Computed values

a lone Co adatom on stepped Pt(111) at the B step (triangular microfacet) was studied in DFT (PBEsol), where its relative energy of the lower-edge step site (terrace = 0) equals -0.747 eV.
The etch step (*Si)2SiF2 + HF(g) → (*Si)SiF3 + *SiH (HF breaking the Si-Si back bond; once the site has reacted with 1 HF) on (2×1)-reconstructed Si0.5Ge0.5(100) surface with each dimer atom terminated by one hydrogen atom (initial d(Si–F) = 1.60 and 1.61 Å, d(Si–Si) = 2.34 and 2.35 Å at the reacting Si, 2.35 Å bond cleaved, 1.22 nm² supercell) was studied in rev-vdW-DF2//r2SCAN+rVV10 (remark: r2SCAN+rVV10 missed its lab check on barriers; a lower path may exist; one random arrangement of the alloy), where its Ea (from the adsorbed state) equals 1.52 eV, its barrier height relative to the separated reactants equals 1.25 eV and its reverse barrier height equals 2.35 eV.